First-principles data

| crystal | case | method | remark | result |
|---|---|---|---|---|
| perovskite LaAlO3 | stress-free, space group Imma | r2SCAN+rVV10 | not checked against measurements; its symmetry isn't settled | CN_eff(Al) 6; largest deviation of Al from its ideal lattice site 0.00 angstrom; largest deviation of O from its ideal lattice site 0.18 angstrom |
| B3-type AlN with Dy at 33.3% cation-site occupancy | relaxed lattice parameters and positions (zero stress), one Al32Dy16N48 SQS, no configurational averaging | r2SCAN+rVV10 | - | CN_eff(Al) 4.0; mean interatomic distance from Al to its bonded neighbors 1.921 angstrom; CN_eff(Dy) 4.0; mean interatomic distance from Dy to its bonded neighbors 2.230 angstrom; CN_eff(N) 3.4; mean interatomic distance from N to its bonded neighbors 1.966 angstrom |
| Hf0.5Zr0.5O2:Al,Sc (P21/c monoclinic), Al on 6.25% and Sc on 6.25% of cation sites, compensating vacancies on 3.12% of O sites | relaxed lattice parameters and positions (zero stress), one Hf14Zr14Al2Sc2O62 SQS, no configurational averaging | r2SCAN+rVV10 | - | CN_eff(Al) 5.1; mean interatomic distance from Al to its bonded neighbors 1.915 angstrom; CN_eff(Hf) 6.5; mean interatomic distance from Hf to its bonded neighbors 2.116 angstrom; CN_eff(Zr) 6.6; mean interatomic distance from Zr to its bonded neighbors 2.133 angstrom |
| NaCl-type Al0.75Sc0.25N with O substituting 12.5% of the anions, charge-balanced by vacancies on 4.17% of the cation sites | relaxed lattice parameters and positions (zero stress), one Al34Sc12N42O6 SQS, no configurational averaging | r2SCAN+rVV10 | - | CN_eff(Al) 5.8; mean interatomic distance from Al to its bonded neighbors 2.039 angstrom; CN_eff(Sc) 5.9; mean interatomic distance from Sc to its bonded neighbors 2.146 angstrom; CN_eff(N) 5.7; mean interatomic distance from N to its bonded neighbors 2.065 angstrom |
| layered hexagonal AlN alloyed with Mg and Ta (25% and 12.5% of the cation sublattice, respectively), flat layers imposed | epitaxial constraint: wurtzite-phase (0001), biaxial strain 0%, single quasirandom configuration, Al30Mg12Ta6N48 | r2SCAN+rVV10 | - | CN_eff(Al) 3.7; mean interatomic distance from Al to its bonded neighbors 1.853 angstrom; CN_eff(Ta) 4.1; mean interatomic distance from Ta to its bonded neighbors 1.951 angstrom; CN_eff(Mg) 3.9; mean interatomic distance from Mg to its bonded neighbors 1.980 angstrom |
| HfO2 (polar orthorhombic, No. 29) doped with Al and Ta on 6.25% and 6.25% of the cation sites respectively | relaxed lattice parameters and positions (zero stress), one Hf28Al2Ta2O64 SQS, no configurational averaging | r2SCAN+rVV10 | - | CN_eff(Al) 5.6; mean interatomic distance from Al to its bonded neighbors 1.964 angstrom; CN_eff(Hf) 6.7; mean interatomic distance from Hf to its bonded neighbors 2.124 angstrom; CN_eff(Ta) 6.5; mean interatomic distance from Ta to its bonded neighbors 2.035 angstrom |
| layered hexagonal AlN alloyed with Zn and Hf (25% and 25% of the cation sublattice, respectively), flat layers imposed | relaxed lattice parameters and positions (zero stress), one Al24Zn12Hf12N48 SQS, no configurational averaging | r2SCAN+rVV10 | - | CN_eff(Al) 4.3; mean interatomic distance from Al to its bonded neighbors 1.960 angstrom; CN_eff(Zn) 4.2; mean interatomic distance from Zn to its bonded neighbors 2.085 angstrom; CN_eff(Hf) 4.6; mean interatomic distance from Hf to its bonded neighbors 2.090 angstrom |
| rock salt Al0.75Sc0.25N with Y on 2.08% of the cation sites | stress-free, one quasi-random Al35Sc12YN48 cell | r2SCAN+rVV10 | - | CN_eff(Al) 5.8; mean interatomic distance from Al to its bonded neighbors 2.061 angstrom; CN_eff(Sc) 5.9; mean interatomic distance from Sc to its bonded neighbors 2.158 angstrom; CN_eff(Y) 5.9; mean interatomic distance from Y to its bonded neighbors 2.220 angstrom |